formula  system  theory  remark  energy change from the stoichiometric interface (relative to F2 at 0 K, uncorrected) [eV per F added]
a shorted capacitor of wurtzite AlN (0001) between Pt(111) electrodes  8 cation planes thick, fcc Pt strained to fit the film, single domain, with 1/3 F added for each outermost cation at its top interface, polarized toward the top interface  RPBE on r2SCAN+rVV10 geometries  not checked against measurements; an electrode reconstructed; an electrode reconstructed in the reference capacitor; includes any change in the interface's reconstruction  -1.40
MFM capacitor at V = 0 (film: Pca21 Hf$_{0.5}$Zr$_{0.5}$O$_{2}$ (001), both electrodes: TaN (111) with Ta termination)  ordered-alloy film of 8 cation layers, rocksalt TaN strained to the film lattice, monodomain with sharp interfaces, P relative to cubic fluorite, 1/2 F added per outermost cation at the top interface, P directed toward the top electrode  r2SCAN+rVV10  not checked against measurements; an electrode reconstructed; an electrode reconstructed in the reference capacitor; includes any change in the interface's reconstruction  -4.38